Simulation summary

Dy31SbO48 [R3], (01-12) surface plane; r2SCAN; surface energy 1.33 J/m²
Ba3AuI5 (barium gold iodide) [P-6m2]; r2SCAN+rVV10; shear modulus 10 GPa; Young's modulus 27 GPa
(CO2)(SO2F2) [Cmm2]; r2SCAN+rVV10; shear modulus 7 GPa; Young's modulus 17 GPa
AuRhS2 [R-3m]; r2SCAN+rVV10; shear modulus 35 GPa; Young's modulus 97 GPa